First-principles data

Q: What does DFT-HSE06 give for a Mg_In-Hf_In pair in bixbyite In2O3 (net charge +1, electron spin 1/2, host In sites with 6 bonds to O averaging 2.18 Å and 6 averaging 2.19 Å, symmetry close to C1)?
A: The integrated spin density summed over all Hf sites is 0.00 electrons, the integrated spin density summed over all In sites is -0.03 electrons, the integrated spin density summed over all Mg sites is 0.00 electrons and the integrated spin density summed over all O sites is 1.03 electrons.

Q: What does DFT-HSE06 give for a Ta_Hf-Mg_Hf pair in m-HfO2 (defect charge -2, electron spin 1/2, point symmetry ~C1)?
A: The integrated spin density summed over all Hf sites is 0.08 electrons, the integrated spin density summed over all Mg sites is 0.00 electrons, the integrated spin density summed over all O sites is 0.25 electrons and the integrated spin density summed over all Ta sites is 0.67 electrons.

Task: estimate the r2SCAN on HSE06 geometries result for a Nb_Zr-Hf_Zr pair in monoclinic ZrO2 (space group P21/c, no. 14) (q = -1, S = 1, approximate C1 symmetry).
Answer: integrated spin density summed over all Hf sites 0.01 electrons, integrated spin density summed over all Nb sites 1.39 electrons, integrated spin density summed over all O sites 0.42 electrons and integrated spin density summed over all Zr sites 0.18 electrons

Task: estimate the PBEsol on HSE06 geometries result for a Vac_Hf-Si_Hf pair in zircon-type HfSiO4 (q = 0, S = 1, approximate C1 symmetry).
Answer: integrated spin density summed over all Hf sites -0.02 electrons, integrated spin density summed over all O sites 2.04 electrons and integrated spin density summed over all Si sites -0.02 electrons